Simulation summary

Task: estimate the r2SCAN+rVV10 result for a freestanding anatase-phase (I41/amd) TiO₂ nanosheet with (110) faces and 12 cation layers (with 1 HF taken up on each face per 25 Å² cell) (remark: not checked against measurements).
Answer: mean bond length in cation plane 1 from each surface, averaged over both sides 1.853 angstrom, mean bond length in cation plane 2 from each surface, averaged over both sides 1.943 angstrom, mean bond length in cation plane 3 from each surface, averaged over both sides 1.941 angstrom, mean bond length in cation plane 4 from each surface, averaged over both sides 1.946 angstrom, mean bond length in cation plane 5 from each surface, averaged over both sides 1.944 angstrom and mean bond length in cation plane 6 from each surface, averaged over both sides 1.945 angstrom

Task: estimate the r2SCAN+rVV10 result for a free-standing (111) slab of nonpolar orthorhombic (Pbcn) HfO₂ with 5 cation layers (indexed on a 4.9 × 5.7 × 5.2 Å cell, at -3% biaxial strain, bare) (remark: not checked against measurements; it may have no barrier to the lower form; only metastable).
Answer: mean metal–ligand bond distance ⟨d⟩ in metal layer 1 numbered from the termination with the higher vacuum level 2.075 angstrom, mean metal–ligand bond distance ⟨d⟩ in metal layer 2 numbered from the termination with the higher vacuum level 2.090 angstrom, mean metal–ligand bond distance ⟨d⟩ in metal layer 3 numbered from the termination with the higher vacuum level 2.103 angstrom, mean metal–ligand bond distance ⟨d⟩ in metal layer 4 numbered from the termination with the higher vacuum level 2.113 angstrom and mean metal–ligand bond distance ⟨d⟩ in metal layer 5 numbered from the termination with the higher vacuum level 2.087 angstrom